DFT results

With r2SCAN+U, we obtain for O6 Ta1 V1 Zr1 [P4_2nm, #102] a paramagnetic Curie–Weiss temperature of -0.16 K. Calculations on Ag1 La2 Ni3 Si4 [P-4m2, #115] with DFT-r2SCAN (remark: metallic, and in good metals electrons carry most of the heat) yield a bulk/shear modulus ratio of 1.83, a P-wave velocity VP of 5.69 km/s, a speed of sound (transverse waves) of 3.20 km/s, a mean sound velocity vm of 3.56 km/s, a Debye temperature θD of 413 K and a minimum lattice contribution to the thermal conductivity of 1.0 W m⁻¹ K⁻¹. With DFT-r2SCAN, we obtain for Nb1 Tc2 Zr1 [P4/mmm, #123] an enthalpy of formation of -0.43 eV atom⁻¹. With r2SCAN+rVV10, we obtain for K2NpSbSe4 [P2/m] a density of states effective mass for electrons of 0.39 m_e, an effective density of states in the conduction band at 300 K of 6.2e+18 cm⁻³, a gap to the next-higher conduction band in the same spin channel of 0.82 eV, an energy offset to the CBM of the other spin channel of 0.02 eV, an effective mass (holes) of 0.92 m_e and a density of states effective mass of holes of 2.3 m_e.